{"formula": "oxygen at an interstitial site near the junction of monoclinic-phase HfO2(001) and amorphous SiO2", "case": "2.1 Å into the monoclinic HfO2 from interface 1, bonded to 1 O at charge +2, bonded to 1 Hf + 2 Si at charge -2", "xc": "TASK", "remark": "one site in one model; a metastable level in HSE06; includes a wider rearrangement of the stack; the defect moves or rebonds away from this site; not converged with the cell's size; its depth differs with its charge; the same calculation in HSE06 missed its lab check", "ε(+1/0) − E_VBM (monoclinic HfO2) [eV]": 0.39}